Simulation summary

| crystal | case | method | remark | result |
|---|---|---|---|---|
| gaseous RhO(OH)2 | name: dihydroxooxorhodium | ωB97M-V without VV10//ωB97X-D3(BJ) | - | dipole moment 2.57 D |
| gaseous CH3BCl5NSi (SMILES CN(B(Cl)Cl)[Si](Cl)(Cl)Cl) | from the crystal with space group P21/m, 2 formula units per primitive cell | rev-vdW-DF2 | - | dipole moment 1.91 D; lowest normal-mode frequency (harmonic) 38 1/cm; average B-Cl bond distance 1.766 Å; average Si-Cl bond distance 2.041 Å; average B-N bond distance 1.416 Å; average Si-N bond distance 1.751 Å |
| isolated system of one neutral sodium atom and one neutral arsenic atom | lowest electronic state located, positive if the negative end points away from As | scalar-relativistic r²SCAN | - | dipole moment at R = 1.8 Å -5.56 D; dipole moment at R = 2 Å -6.23 D; dipole moment at R = 2.2 Å -5.94 D; dipole moment at R = 2.4 Å -6.42 D |
| isolated system of one neutral technetium atom and one neutral tellurium atom | lowest electronic state located, positive if the negative end points away from Te | scalar-relativistic r²SCAN | - | dipole moment at R = 0.8 Å 2.65 D; dipole moment at R = 0.9 Å 1.81 D; dipole moment at R = 1 Å 1.59 D; dipole moment at R = 1.1 Å 1.31 D; dipole moment at R = 1.2 Å 0.86 D; dipole moment at R = 1.3 Å 1.90 D |
| gaseous Si(CH2SiMe3)F3 | - | PBE0-D3(BJ) | - | dipole moment 2.96 D; HOMO level -8.68 eV; calculated frontier orbital energy gap 8.25 eV; zero-point vibrational correction 388.4 kJ mol⁻¹; standard molar entropy at 298 K 478 J/(mol K); harmonic ν̃ of the most intense IR band 860 1/cm |
| gaseous [ZnCl(OH)]2 | - | PBE0-D3(BJ) | - | dipole moment 0.01 D; HOMO level -8.47 eV; calculated frontier orbital energy gap 6.77 eV; zero-point vibrational correction 80.0 kJ mol⁻¹; standard molar entropy at 298 K 410 J/(mol K); harmonic ν̃ of the most intense IR band 522 1/cm |
| gaseous B(SiMe3)3 | - | PBE0-D3(BJ) | - | dipole moment 0.10 D; HOMO level -6.77 eV; calculated frontier orbital energy gap 4.37 eV; zero-point vibrational correction 887.7 kJ mol⁻¹; standard molar entropy at 298 K 664 J/(mol K); harmonic ν̃ of the most intense IR band 880 1/cm |
| isolated system of one neutral chlorine atom and one neutral ruthenium atom | lowest electronic state located, positive if the negative end points away from Ru | scalar-relativistic r²SCAN | - | dipole moment at R = 0.25 Å -0.23 D; dipole moment at R = 0.3 Å -0.41 D; dipole moment at R = 0.35 Å -1.30 D; dipole moment at R = 0.4 Å -0.95 D; dipole moment at R = 0.45 Å -0.91 D; dipole moment at R = 0.5 Å 0.64 D |
| gaseous 1-C4H8 | name: 1-butene | ωB97M-V without VV10//ωB97X-D3(BJ) | - | dipole moment 0.48 D; average static electronic dipole polarizability 7.72 Å^3 |
| isolated system of one neutral oxygen atom and one neutral lanthanum atom | lowest electronic state located, positive if the negative end points away from La | scalar-relativistic r²SCAN | the basis may hold a barely bound electron too tightly | dipole moment at R = 0.35 Å 2.17 D |
| gaseous AlMe2Cl(OH2) | - | PBE0-D3(BJ) | - | dipole moment 4.08 D; HOMO level -7.37 eV; calculated frontier orbital energy gap 6.36 eV; zero-point vibrational correction 257.4 kJ mol⁻¹; standard molar entropy at 298 K 402 J/(mol K); harmonic ν̃ of the most intense IR band 514 1/cm |
| gaseous [CaF2]2 | - | PBE0-D3(BJ) | - | dipole moment 10.48 D; HOMO level -8.36 eV; calculated frontier orbital energy gap 6.48 eV; zero-point vibrational correction 21.3 kJ mol⁻¹; standard molar entropy at 298 K 368 J/(mol K); harmonic ν̃ of the most intense IR band 437 1/cm |
| gaseous MoCl(OMe) | name: chloro(methoxo)molybdenum | ωB97M-V without VV10//ωB97X-D3(BJ) | - | dipole moment 2.98 D |
| gaseous GaF3(PMe3) | name: trifluoro(trimethylphosphine)gallium | ωB97M-V without VV10//ωB97X-D3(BJ) | - | dipole moment 8.78 D |
| gaseous MoO2(CH3)Br | - | ωB97X-D3(BJ) | - | dipole moment 2.48 D |
| isolated system of one neutral technetium atom and one neutral antimony atom | lowest electronic state located, positive if the negative end points away from Sb | scalar-relativistic r²SCAN | - | dipole moment at R = 2.4 Å -2.86 D |
| gaseous MoCp2H | name: bis(cyclopentadienyl)hydridomolybdenum | ωB97M-V without VV10//ωB97X-D3(BJ) | - | dipole moment 0.92 D |
| gaseous MgBr | name: magnesium monobromide | ωB97M-V without VV10//ωB97X-D3(BJ) | - | dipole moment 3.62 D |
| an isolated pair of neutral Co and Y atoms | lowest electronic state found, positive if the Y end is positive | scalar-relativistic r²SCAN | - | dipole moment at R = 1.2 Å 2.88 D; dipole moment at R = 1.3 Å 2.52 D; dipole moment at R = 1.4 Å 2.36 D; dipole moment at R = 1.5 Å 2.39 D; dipole moment at R = 1.6 Å 2.52 D; dipole moment at R = 1.8 Å 2.88 D |
| gaseous MoO2H | name: hydridodioxomolybdenum | ωB97M-V without VV10//ωB97X-D3(BJ) | - | dipole moment 3.68 D |
| gaseous GaCl(OiPr) | name: chloro(isopropoxo)gallium | ωB97M-V without VV10//ωB97X-D3(BJ) | - | dipole moment 3.43 D |
| gaseous SeH(vinyl) | name: hydrido(vinyl)selenium | ωB97M-V without VV10//ωB97X-D3(BJ) | - | dipole moment 0.70 D |
| gaseous Si(CF3)Cl3 | name: trichloro(trifluoromethyl)silane | ωB97M-V without VV10//ωB97X-D3(BJ) | - | dipole moment 1.35 D |
| gaseous BeH2 | - | PBE0-D3(BJ) | - | dipole moment 0.00 D; HOMO level -8.81 eV; calculated frontier orbital energy gap 7.95 eV; zero-point vibrational correction 33.9 kJ mol⁻¹; standard molar entropy at 298 K 175 J/(mol K); harmonic ν̃ of the most intense IR band 711 1/cm |